Computed values

the aqueous cleavage of the Si-N bond of Si(OH)3-NH2 (a cluster model of silicon nitride) by water (helped by NH4⁺) (associative attack at 1 molar etchant, with 3 more water molecules included explicitly) was studied in LC-ωPBE-D3(BJ)/SMD//B3LYP-D4 (remark: this method missed its lab check; the change with temperature is unreliable; ωB97M-V's Si-N barriers are far below those from measured etch rates), where its log10 k (Eyring, per bond, k in s⁻¹, 80 °C, 1 M etchant) equals 5.9.